Computed values

Crystal  Symmetry  Theory  Cohesive energy by diffusion Monte Carlo [eV per atom]
Al1 K1 Te2  I4/mcm  diffusion Monte Carlo on cohesion (with LDA's fixed nodes)  3.31